{"compound": "ScPdIn2 (110)", "space_group": "C2/m", "system": "9.0 Å film", "method": "DFT (PBEsol)", "γ_surf [J m-2]": 1.13}
{"compound": "In5GaP4Sb2", "space_group": "Pm", "system": "aluminum dopant on an indium site (site 1 of 5), 1 in 10", "method": "DFT (r2SCAN)", "a-axis length [Å]": 7.374, "unit-cell edge length b [Å]": 4.249, "unit cell dimension c [Å]": 10.41, "mean dopant–neighbour distance over the 4 closest atoms [Å]": 2.443, "relative variation of the volume per atom [%]": -1.911}
{"compound": "CaFePN", "space_group": "P4/nmm", "system": "cadmium dopant on a calcium site, 1 in 8", "method": "hybrid DFT (HSE06)", "energy of substitution [eV]": 3.80}
{"compound": "Y2Zr2N3", "space_group": "C2/m", "method": "DFT (r2SCAN)", "a-axis length [Å]": 11.47, "unit-cell edge length b [Å]": 3.400, "unit cell dimension c [Å]": 5.755, "calculated density [g cm⁻³]": 6.163, "mean nearest-neighbor separation [Å]": 2.287, "β (conventional cell) [degrees]": 105.0}
{"compound": "Pt3Ag (11-20)", "space_group": "R-3m", "system": "4.1 Å film", "method": "DFT (r2SCAN)", "γ_surf [J m-2]": 1.95}
{"compound": "YCr2O6", "space_group": "P-31m", "method": "SCAN+rVV10", "mean density of states in a window of roughly ±0.4 eV centred on EF [states/eV per atom]": 0.417, "spin polarisation in the vicinity of the Fermi level [%]": 100, "maximum spin magnetic moment on a single atom [μB]": 1.792}
{"compound": "C40 chromium disilicide", "method": "PBEsol+DMFT", "largest long-lived d-shell local moment in the paramagnetic state [μB]": 0.000, "max. d-shell μ_inst [μB]": 1.807}
{"compound": "Cu3SbS4", "space_group": "Pmn21", "system": "Si substituting for Cu (site 1 of 2), 1 in 12", "method": "DFT (r2SCAN)", "a-axis length [Å]": 7.693, "unit-cell edge length b [Å]": 6.488, "unit cell dimension c [Å]": 6.308, "mean dopant–neighbour distance over the 4 closest atoms [Å]": 2.146, "relative variation of the volume per atom [%]": 1.695}